La₂Ni₃PdAs₄ (space group C222) by DFT (r2SCAN) (remark: doubtful: the cell and its end members may not have kept one structure) -> ΔE_mix vs. I4/mmm LaNi₂As₂ and I4/mmm LaPd₂As₂ 18.90 meV/atom